Calculated properties

BaGe4O9 in P321 was studied in hybrid DFT (HSE06), where its computed minimum direct band gap equals 5.27 eV.

Within r2SCAN+U, Ni2O4Zn in I41/a is found to have a computed minimum direct band gap of 0.60 eV.

SrZnOSe in P63mc was studied in hybrid DFT (HSE06), where its computed minimum direct band gap equals 3.19 eV.

Within hybrid DFT (HSE06), O4SiZn2-III is found to have a computed minimum direct band gap of 4.71 eV. In the lab, O4SiZn2 (willemite, R-3) shows a band gap of 5.4 eV.